- short-circuited Ir/o-Hf0.5Zr0.5O2/Ir heterostructure (polar Pca2_1 phase, all layers (111)-oriented), 6 cation planes thick, ordered alloy, fcc Ir strained to fit the film, abrupt single-domain model, polarization counted from cubic fluorite, with 1/2 O removed and 1/2 F added for each outermost cation at its top interface, polarized toward the top interface, at the interface that the polarization points toward: r2SCAN+rVV10 (remark: not checked against measurements) areal density of contacts from the film's Zr to the electrode's Ir 15.5 per nm², shortest length of contacts from the film's Zr to the electrode's Ir 2.86 Å, mean length of contacts from the film's Zr to the electrode's Ir 3.22 Å